DFT results

compound & system & method & remark & result \\
\hline
tetragonal (P42/nmc) ZrO$_{2}$:Mg with Mg at a cation-site fraction of 6.25% and compensating V_O at an O-site fraction of 3.12% & -2% biaxial strain relative to the polar phase's (111) plane, lowest-energy orientation for this phase, one Zr$_{30}$Mg$_{2}$O$_{62}$ SQS cell & r2SCAN+rVV10 & - & crystal volume per cation-sublattice site 33.07 Å³; σ$_{∥}$ (mean in-plane stress, tensile positive) -2.5 GPa \\
gas-phase reaction CH3NHCHCH2 → CH2CHNH + CH3 & - & a collision-limit estimate on r2SCAN-D4//PBE0-D3(BJ) with Lindemann falloff & not checked against measurements & log10 of the upper limit to the rate constant in s⁻¹ at 300 °C in 100 Pa of N$_{2}$ -6.2 \\
non-crystalline In-Zn oxide of metal composition In:Zn = 1:3 & O atom (bonded to 1 In and 3 Zn; to 3 Zn without the defect; 3.71 Å from the defect) at interstitial H (charge -1; as a hydroxyl; nearest metals Zn at 2.4 Å, In at 2.5 Å, Zn at 2.6 Å, In at 2.6 Å and Zn at 2.8 Å) & r2SCAN meta-GGA & not checked against measurements; a learned potential made the glass; metals trap two of the electrons, and in HSE06 such forms are almost never as stable as charge +1; includes a lasting rearrangement of the glass; without the cell's charged background, about 0.2 eV higher per unit of positive charge; with the core hole its sign may differ & initial-state O 1s core-level binding energy shift relative to the O average in the defect-free film -0.15 eV; initial-state O 1s core-level binding energy shift relative to the same atom in the defect-free structure -0.06 eV \\
aqueous-phase [Ba(C$_{5}$H$_{7}$O$_{2}$)(H$_{2}$O)$_{7}$]+ & distorted tricapped trigonal prismatic, singlet, ligand bound by 2 carbonyl O; ligand, in any protonation state: acetylacetonate & ωB97M-V/SMD//B3LYP-D4 with no outer waters & - & lowest Wiberg bond order from Ba to the ligand's carbonyl O 0.04; highest Wiberg bond order from Ba to the ligand's carbonyl O 0.05; WBI_min(Ba–OH2) 0.03; max. WBI(Ba–OH2) 0.04 \\